Au5Ga2Ge2 (C2/m, no. 12) by r2SCAN → unscreened plasma energy of free electrons 5.57 eV, least unscreened plasma energy over polarisations 4.93 eV, lowest plasmon 11.73 eV, plasmonic quality −ε1/ε2 at 633 nm 0.87, sunlight absorbed by an opaque piece 26 %, daylight through a 10 nm film 21 %
Na2ErPuO6 (R-3) by r2SCAN → formation energy -2.7 eV/atom
Zr3Ni8Au (P3m1, no. 156) by r2SCAN → electrons per atom (filled shells, Zr 4d) 3.2, band centre from the Fermi level (filled shells, Zr 4d) -2.80 eV, electrons per atom (filled shells, Ni 3d) 8.8, band centre from the Fermi level (filled shells, Ni 3d) -2.13 eV, electrons per atom (filled shells, Au 5d) 9.6, band centre from the Fermi level (filled shells, Au 5d) -5.41 eV
LiEu3O4 (Pnma) by r2SCAN → unscreened plasma energy of free electrons 0.47 eV, least unscreened plasma energy over polarisations 0.33 eV, lowest plasmon 13.22 eV, sunlight absorbed by an opaque piece 86 %, daylight through a 10 nm film 83 %, width of hyperbolic range 0.00 eV
Ag3Te2 (Ibam, no. 72) by r2SCAN → states at the Fermi level per eV per atom of its element (Ag 4d) 0.13, states at the Fermi level per eV per atom of its element (Te 5s) 0.010, states at the Fermi level per eV per atom of its element (Te 5p) 0.81
Sr3Po2Se (P-3m1) by r2SCAN+rVV10 → distance to the next valence band 0.00 eV
Pd2Bi5 (C2/c, no. 15) by r2SCAN+rVV10 → volume 26 Å³/atom
Cs3HgF6 (P21/c) by r2SCAN → electrons per atom (filled shells, Cs 5p) 5.9, band centre from the valence band top (filled shells, Cs 5p) -5.90 eV, electrons per atom (filled shells, Hg 5d) 9.5, band centre from the valence band top (filled shells, Hg 5d) -5.11 eV, electrons per atom (filled shells, F 2p) 5.7, band centre from the valence band top (filled shells, F 2p) -2.14 eV